Task: estimate the PET-OMAD-S (machine-learned potential) result for a sheet of WMoTe4.
Answer: mean in-plane Young's modulus of the sheet 87.37 N/m

Task: estimate the PBE+D3(BJ) result for ZrSSe [P-3m1] (remark: doubtful: differences from other cells or methods may come from unequal k-meshes, smearings or other settings).
Answer: elastic constant C44 13.33 GPa